Calculated properties

the reaction SiHCl3* → SiHCl2* + Cl* on Si-terminated NbSi2(10-12) precovered with 16.3 F per nm², 1.53 nm² cell / RPBE//rev-vdW-DF2 (remark: the surface itself rearranges; the layer has a lower arrangement that the search missed; the barrier may be too high, as the path starts above the reactants' lowest state; the layer rearranges into a higher form than its reference, and a lower one may exist; may include a further rebuilding of the surface; the reactant is unbound in this method, so this means little) / activation barrier from the adsorbed reactant 5.60 eV
O adsorbed on clean Ag(111), coverage 27.8 nm⁻², removal of one surface atom as AgO(g), A = 0.86 nm² per surface cell / rev-vdW-DF2//r2SCAN+rVV10 (remark: not checked against measurements; a rebuilt layer, which a real surface needn't reach; an upper bound; the slab may be too thin) / removal energy (at the easiest site found, with any ligands taken from the surface) 4.33 eV
gas-phase abstraction Cu(P(CH3)3)Cp + NH2 → Cu(P(CH2)(CH3)2)Cp + NH3 / ωB97X-D3(BJ) / C-H distance (reacting bond in the first reactant) 1.10 Å / C-H Mayer bond order (reacting bond in the first reactant) 0.94 / Hirshfeld charge on the Cu in the first reactant 0.28 e / Hirshfeld charge on the C at the reaction site in the first reactant -0.17 e
Ga at the Mo(110)/TiN(111) coincidence interface with N-terminated TiN, 0.98 nm² of interface per solute atom, surface cell ratio 14:13, relative rotation 0.8°, residual TiN strain 0.2% / -2.7% / DFT-PBEsol (remark: not checked against measurements; an idealized interface, with no sites tried inside the TiN) / segregation energy from a substitutional site in bulk Mo (negative if bound) (most stable site) -0.23 eV
amorphous Al$_{2}$O$_{3}$ with OH (rearranged, 1.8 HF adsorbed per nm²), A = 1.11 nm² per surface cell / r2SCAN+rVV10 (remark: a rebuilt layer, which a real surface needn't reach; from a provisional projection; one patch of a glass that a learned potential made) / mean ICOHP of the intact back bonds to O before the modification (surface Al bonded to 1 F of the added atoms) -5.21 eV / mean ICOHP of the intact back bonds to O after the modification (surface Al bonded to 1 F of the added atoms) -5.20 eV
amorphous indium-gallium oxide (3:1 In:Ga), O atom (bonded to 3 In and 1 Ga; 3.03 Å from the defect) at an O vacancy (charge +2; the missing O was bonded to 2 In and 1 Ga; nearest metals Ga at 2.3 Å, In at 2.5 Å, In at 2.5 Å, Ga at 2.6 Å and In at 2.9 Å) / DFT-r2SCAN (remark: such values missed their lab check; a learned potential made the glass) / quadrupole coupling C_Q of ¹⁷O -3.58 MHz / field-gradient asymmetry η 0.78
3C-silicon carbide in F$\bar{4}$3m, No. 216, $\mathrm{B_{C}}$–$\mathrm{Al_{Si}}$ center, 3C polytype, charge -1, spin 1/2, about C3v symmetry, nucleus: C with 3 Si at 1.85 to 1.86 Å and 1 Al at 1.96 Å, 3.29 Å from the atom with the most spin, mean of 3 alike / r2SCAN on HSE06 geometries / net spin on the atom (in its Voronoi cell) 0.037 electrons
H-terminated diamond(100)-(2×1) with one H per dimer atom, etch step (*C)2(*CH)CH + OH(g) → (*C)2(*CH)C• + H2O(g) (OH• taking H), A = 1.01 nm² per surface cell / HSE06-D3(BJ)//r2SCAN+rVV10 with a CCSD(T) cluster correction (remark: not checked against measurements) / adsorption energy before reaction (negative if bound) -0.12 eV / reaction energy (from the separated reactants to the separated products) -0.58 eV / reaction energy (from the separated reactants to the adsorbed products, before desorption) -0.85 eV / desorption energy of the gaseous product 0.27 eV
amorphous indium-zinc oxide (1:3 In:Zn), O atom (bonded to 4 Zn; 3.39 Å from the defect) at an O vacancy (charge +2; the missing O was bonded to 1 In and 3 Zn; nearest metals Zn at 2.2 Å, Zn at 2.2 Å, In at 2.6 Å, Zn at 2.6 Å and Zn at 3.5 Å) / DFT-r2SCAN (remark: not checked against measurements; a learned potential made the glass; without the cell's charged background, about 0.2 eV higher per unit of positive charge; with the core hole its sign may differ) / initial-state O 1s binding-energy shift (relative to its element's mean in the defect-free film) 0.29 eV / initial-state O 1s binding-energy shift (relative to the same atom without the defect) 0.47 eV
interstitial H in amorphous Ga-Sn oxide (Ga:Sn = 1:1), mean over sites / HSE06 (relaxed in HSE06) (remark: a learned potential made the glass; not checked against measurements; the RPA puts such levels lower in energy; some of its traps are shallow in r2SCAN, and may ionise in a larger cell) / transition level below conduction band (+1/-1) -0.39 eV / transition level below conduction band (+1/-1, after any downhill hop at each charge) -0.38 eV
rock salt-type AlN:Ga,Gd (16.7% Ga, 16.7% Gd, relative to all cations), fully relaxed Al$_{32}$Ga$_{8}$Gd$_{8}$N$_{48}$ supercell, one special quasi-random structure / r2SCAN+rVV10 (remark: this method missed its lab check) / energy relative to the wurtzite phase 450.1 meV per formula unit
TiN(111)/o-Hf$_{0.5}$Zr$_{0.5}$O$_{2}$/TiN(111) capacitor with 5.6 excess O atoms/nm², H on O's site (1.9 Å into the orthorhombic Hf0.5Zr0.5O2 from the electrode's outer plane that the polarization points towards; nearest its centre are H at 0.0 Å, Hf at 2.0 Å and Ti at 2.0 Å) in a stack / PBEsol on r2SCAN geometries (remark: atoms' shifts narrowly missed their lab check; one small model of the interface; the oxide has a head-to-head domain wall) / initial-state Ti 2p binding-energy shift caused by the defect (one atom 3.2 Å from the defect's centre) 0.05 eV / initial-state Ti 2p binding-energy shift caused by the defect (one atom 3.3 Å from the defect's centre) -0.29 eV / initial-state Zr 3d binding-energy shift caused by the defect (one atom 3.6 Å from the defect's centre) -0.07 eV / initial-state N 1s binding-energy shift caused by the defect (one atom 3.6 Å from the defect's centre) -0.09 eV
monoclinic hafnium oxide, $\mathrm{Cu_{i}}$–$\mathrm{Sn_{Hf}}$ center, charge +2, spin 1/2, about C1 symmetry, nucleus: Cu with 4 O at 1.90 to 1.93 Å, 1 Sn at 2.53 Å and 1 Hf at 2.56 Å, part of the defect and with the most spin / DD-PBE0 on HSE06 geometries (remark: not checked against measurements) / quadrupole coupling eQVzz/h of ⁶³Cu 20.6 MHz
monoclinic zirconia, $\mathrm{Ag_{Zr}}$ defect, M$_{tot}$ = 1 μ_B at q = +2, M$_{tot}$ = 0 μ_B at q = +1, metastable state at q = +1 / DFT-HSE06 (remark: the same atoms are lower as another defect; the host also self-traps holes; such barriers missed their lab check, and real ones can be far lower) / classical capture barrier from the configuration-coordinate curves (hole capture at charge +1) 0.12 eV
Y/H co-substituted polar orthorhombic ZrO$_{2}$, Y at 3.12% of the cation sublattice and H at 1.56% of the anion sublattice, 0 GPa, one Zr$_{31}$YO$_{63}$H quasirandom supercell, spatially uniform +P to −P switching, cross-plane oxygen motion through Pbcm / r2SCAN+rVV10 (remark: this method missed its lab check; real films switch at far lower fields) / intrinsic coercive field from the path's steepest slope (forward) 13.5 MV/cm / intrinsic coercive field from the path's steepest slope (backward) 13.5 MV/cm
nickel (Ni) in Fm$\bar{3}$m, No. 225, free-standing 0.49 nm thick (110) film, 4-atomic-layer film with current flowing along [001] at 300 K / RPBE on rescaled PBEsol geometries (remark: not checked against measurements) / ballistic conductance per width 8.09 G₀/nm / ballistic conductance per cross-sectional area 1.25 ×10¹⁵ S/m² / ratio to the bulk's ballistic conductance per area 0.707 / ratio to the bulk's conductivity (at the same constant relaxation time) 0.704 / share of the ballistic conductance in the majority spin channel 36 %
amorphous In-Ga oxide (In:Ga = 1:2), O atom (bonded to 1 In and 2 Ga; 3.79 Å from the defect) at interstitial H (charge -1; as a hydroxyl; nearest metals Ga at 2.5 Å, Ga at 2.6 Å, In at 2.9 Å, In at 3.1 Å and Ga at 3.3 Å) / LAK on r2SCAN geometries (remark: such values missed their lab check; a learned potential made the glass; it may ionize in a larger cell; metals trap two of the electrons, and in HSE06 such forms are almost never as stable as charge +1) / quadrupole coupling C_Q of ¹⁷O 4.00 MHz
NH$_{3}$-assisted hydrolysis of the Ge–Si bond in the SiGe cluster model GeH$_{3}$-SiH$_{3}$ in aqueous solution, explicit solvation by 3 extra waters, 1 molar etchant, direct channel, not via an adduct / ωB97M-V/SMD//B3LYP-D4 (remark: this method missed its lab check; rough, as its top isn't a saddle; ωB97M-V's barriers for Ge and SiGe are far above those from measured etch rates) / Gibbs energy barrier at 25 °C (largest rise from the reactants or any minimum reached first) 150.2 kJ/mol / log10 of the Eyring rate per bond in s⁻¹ (25 °C, 1 mol/L of etchant) -13.5 / log10 of the second-order Eyring rate constant per bond in L mol⁻¹ s⁻¹ (25 °C, dilute limit) -13.5
all-amorphous HfO$_{2}$-on-In$_{3}$GaZn$_{2}$O$_{8}$ stack, O atom (bonded to 4 Hf at 2.10 to 2.17 Å; 3.4 Å from the defect's centre; 5.7 Å into the amorphous HfO2 from the interface) at interstitial H (charge +1; 5.6 Å into the amorphous HfO2 from the interface) in a stack / PBEsol ΔSCF on HSE06 geometries (remark: atoms' shifts narrowly missed their lab check; one small model of the interface) / core-level O 1s binding-energy shift (relative to the mean line inside the amorphous HfO2 without the defect) 0.59 eV / initial-state part of the O 1s shift (relative to the mean line inside the amorphous HfO2 without the defect) 0.48 eV / final-state (screening) part of the O 1s shift (relative to the mean line inside the amorphous HfO2 without the defect) 0.11 eV
Mo segregated to the coincidence interface between Ru(0001) and N-terminated wurtzite AlN(000$\bar{1}$), 0.76 nm² of interface per solute atom, surface cell ratio 4:3, relative rotation 30°, residual AlN strain 0.5% / 0.5% / RPBE (remark: the same calculation in r2SCAN missed its lab check; an idealized interface, with no sites tried inside the AlN) / Rice-Wang change in the work of separation per solute atom (negative if embrittling) (solute on the Ru fracture surface) 0.24 eV
intermediate of Si-Ge bond oxidation by HO$_{2}$⁻ in water, computed on the SiF$_{3}$-Ge(GeH$_{3}$)$_{3}$ cluster model of SiGe, 3 further explicit waters, etchant at 1 mol/L, multistep oxidation; at this point: adduct / ωB97M-V/SMD//B3LYP-D4 / Si-Ge Wiberg bond order (bond to the leaving group) 0.81 / intrinsic atomic orbital charge on the central Si 1.72 e / intrinsic atomic orbital charge on the leaving Ge -0.23 e / Si-O Wiberg bond order (new bond) 0.55
Cu substituting for Ni at the coincidence interface of Pnma NiSi(010) with Ta-terminated WC-type TaN(0001), one solute atom per 1.42 nm², matched at 5:19 surface cells, rotated by 7.4°, TaN strained by 3.5% and -3% / RPBE (remark: not checked against measurements; an idealized interface, with no sites tried inside the TaN) / segregation energy from a substitutional site in bulk NiSi (negative if bound) (most stable site) -0.64 eV
sinoite (disilicon dinitride oxide), $\mathrm{v_{O}}$–$\mathrm{N_{O}}$ center, ground-state structure at each charge state q / DD-r2SCAN (remark: not checked against measurements) / transition level above valence band (0/-1) 3.06 eV / pressure coefficient of the transition level's height above the valence band (0/-1) 5 meV/GPa / pressure coefficient of the transition level's depth below the conduction band (0/-1) 58 meV/GPa
indium adatom on rhodium (111) / DFT-PBEsol / distance to the nearest Rh atom (at the easiest hop's saddle) 2.64 Å / height above the clean surface's outermost atom (at the easiest hop's saddle) 2.26 Å / Bader charge (at the easiest hop's saddle) 0.48 e / magnitude of its Hirshfeld spin moment (at the easiest hop's saddle) 0.00 μB